compound	method	remark	log10 k∞ (s⁻¹), upper bound, 200 °C	log10 k∞ (s⁻¹), upper bound, 300 °C	log10 k∞ (s⁻¹), upper bound, 400 °C
gas-phase reaction P(SMe)3 → P(SMe)2 + SMe	a collision-limit estimate on CCSD(T)//PBE0-D3(BJ)	not checked against measurements	-8.7	-3.9	-0.5